DFT results

Calculations on the reaction AlCl3* → AlCl2* + Cl* on Al-terminated γ-TiAl(110) precovered with 6.6 I per nm² (1.37 nm² cell) with optB88-vdW//rev-vdW-DF2 (remark: the same calculation in rev-vdW-DF2 missed its lab check on clean surfaces' barriers; the barrier may be far too high, as the path may not begin at the reactant's lowest pose; the surface itself rearranges; may include a further rebuilding of the surface; it binds differently on the clean surface) yield a ΔETS relative to the clean surface (gas-phase reference for both) of 1.81 eV.